[DFT (r2SCAN)] CaDyScSe4 [Pnma] (remark: 4f moments left out): net spin moment = 0.00 μB per atom
[r2SCAN+U] Cu3NiO(PO4)2 [P21/c]: net spin moment = 0.00 μB per atom
[DFT (r2SCAN)] Ag2MgSiTe4 [I-42m]: net spin moment = 0.00 μB per atom
[DFT (r2SCAN)] KIrSe2 [P-3m1]: net spin moment = 0.00 μB per atom
[r2SCAN+U] NaLa4S5 [I4/m]: net spin moment = 0.00 μB per atom
[DFT (r2SCAN)] FeCo5 [Cmmm]: net spin moment = 1.97 μB per atom
[r2SCAN+rVV10] Ba2Nd3Te6 [C2/m] (remark: 4f moments left out): net spin moment = 0.00 μB per atom
[hybrid DFT (HSE06)] corundum-type Mg4Ta2O9: net spin moment = 0.00 μB per atom
[r2SCAN+U] KMnPO4 [P-1]: net spin moment = 0.00 μB per atom
[rev-vdW-DF2] Zr2PdSb3 [P-4m2]: net spin moment = 0.00 μB per atom
[r2SCAN+rVV10] Y5Te7 [C2/m]: net spin moment = 0.00 μB per atom
[r2SCANh] rhombohedral LaGaO3 [R-3c]: net spin moment = 0.00 μB per atom
[DFT (r2SCAN)] Ti4Mn3Rh [Pmmm]: net spin moment = 0.19 μB per atom
[DFT (r2SCAN)] BaMn6O12 [C2/m]: net spin moment = 0.00 μB per atom
[hybrid DFT (HSE06)] KLaTe2 [R-3m]: net spin moment = 0.00 μB per atom
[DFT (r2SCAN)] TmRh3C [Pm-3m] (remark: 4f moments left out): net spin moment = 0.00 μB per atom
[DFT (r2SCAN)] Th2HfB6C3 [P6/mmm]: net spin moment = 0.00 μB per atom
[DFT (r2SCAN)] Ba2NbS4 [I4/mmm]: net spin moment = 0.00 μB per atom
[r2SCAN+U] ZnV2O4 [I41/a]: net spin moment = 0.00 μB per atom
[DFT (r2SCAN)] Ti2TaC2 [C2/c]: net spin moment = 0.00 μB per atom
[r2SCAN+rVV10] zinc blende MgTe: net spin moment = 0.00 μB per atom
[DFT (r2SCAN)] IrVO5 [C2/c]: net spin moment = 0.00 μB per atom
[r2SCAN+rVV10] Rb2SnTe5 [I4/mcm]: net spin moment = 0.00 μB per atom
[r2SCANh] Pb5Bi2Te8 [P-3m1]: net spin moment = 0.00 μB per atom
[r2SCAN+rVV10] TlHfSe2 [P-3m1]: net spin moment = 0.00 μB per atom
[DFT (r2SCAN)] Co2Al2Ge [P-3m1]: net spin moment = 0.00 μB per atom
[r2SCAN+rVV10] InSn2S4 [C2/m]: net spin moment = 0.00 μB per atom
[DFT (r2SCAN)] Ga8GeO14 [Pmc21]: net spin moment = 0.00 μB per atom
[DFT (r2SCAN)] Ag2Mo2O7 [P-1]: net spin moment = 0.00 μB per atom
[DFT (r2SCAN)] CrSi [P213] (remark: the magnetic order is undecided): net spin moment = 0.30 μB per atom
[hybrid DFT (HSE06)] kesterite-type Cu2ZnSnS4: net spin moment = 0.00 μB per atom
[DFT (r2SCAN)] scheelite-type ZrGeO4: net spin moment = 0.00 μB per atom